DFT results

[r²SCAN+rVV10] monoclinic Cs₇SbTe₂ (space group P2/m): V/N = 53.7 Å³ per atom
[r²SCAN+rVV10] monoclinic TeSeO₄(1 0 0) surface (space group P2₁): surface energy per unit area = 0.42 J m⁻²
[r²SCAN+rVV10] tetragonal CdSnF₆ (space group P4₂/n): shear modulus = 15 GPa, modulus of elasticity in tension = 38 GPa
[r²SCAN] cubic Ni₇Ge (space group Fm-3m): density = 9.28 g/cm3, energy relative to competing phases = 21 meV per atom, cohesive energy of the solid = 4.66 eV per atom, D(EF) = 0.85 per eV per atom
[r²SCAN+rVV10] triclinic Ba₂PdH₄ (space group P1): incompressibility = 37 GPa
[r²SCAN+rVV10] NaAg2AlF6 (space group P21/c): shear modulus = 19 GPa, modulus of elasticity in tension = 54 GPa
[PBEsol] rhombohedral Y₂Ni₂S(01-15) surface (space group R-3m): surface energy per unit area = 1.13 J m⁻²
[r²SCAN+U] hexagonal Ba₂ZnNiO₅ (space group P-62m): incompressibility = 90 GPa
[r²SCAN] orthorhombic Y₂O₂Te (space group Pnma): net magnetic moment μ = 0.00 μ_B/atom
[r²SCAN+U+rVV10] monoclinic Ni₅Mo₉O₃₂ (space group P2): V/N = 11.1 Å³ per atom
[r²SCAN] monoclinic Lu₄Ga₁₂H (space group C2/m), no spin: V/N = 17.3 Å³ per atom
[HSE06, as a correction to r²SCAN+rVV10] orthorhombic RbNbTeO₆(0 1 0) surface (space group Imma): HSE06 ionization potential = 7.66 eV